Computed values

When orthorhombic Ti4ZnCoN2 in Amm2, No. 38 (biaxially strained by +1.2% in the (010) plane) is calculated with LDA, the electronic density of states near the Fermi level (within about 0.2 eV) is 0.630 states/eV per atom.
When rhombohedral BaPb2I6 in R-3m, No. 166 is calculated with rVV10, the Hill-averaged shear modulus GH is 6.44 GPa, the Hill-averaged Young's modulus is 17.00 GPa, the elastic modulus C11 is 24.98 GPa, the elastic modulus C12 is 11.19 GPa and the elastic modulus C13 is 12.28 GPa.
We ran HSE12s on MgSb2 in I4122 and found that its harmonic mean of the directional hole effective masses is 0.227 m_0, its Hill-averaged shear modulus GH is 15.47 GPa, its Hill-averaged Young's modulus is 40.01 GPa, its elastic modulus C11 is 39.86 GPa, its elastic modulus C12 is 29.60 GPa and its elastic modulus C13 is 22.61 GPa.
We ran r2SCAN on orthorhombic ordered Mg0.75Cd0.25O in Imm2, No. 44 and found that its formation energy from the elements is -2.46 eV atom⁻¹.
We ran PBEsol on Ba2Te2SeS in P1 (remark: without LO-TO splitting) and found that its highest-frequency Γ mode without LO–TO splitting is 199 cm^-1.
We ran LDA on trigonal ordered ZrS1.5Te0.5 in P3m1, No. 156 (with the lattice vectors of Sn2S3Te) and found that its electronic density of states near the Fermi level (within about 0.2 eV) is 0.258 states/eV per atom.
When orthorhombic silicon(IV) oxide in C222_1, No. 20 (+3% [001] uniaxial strain) is calculated with r2SCAN, the strain energy is 1.853 meV per atom and the σ (uniaxial, tension positive) is 1.241 GPa.
When orthorhombic ordered AlAs0.25Sb0.75 in Pmm2, No. 25 is calculated with PBEsol, the transverse sound velocity vt of the polycrystalline aggregate is 2.740 km/s and the Debye temperature ΘD from the average sound velocity is 300.8 K.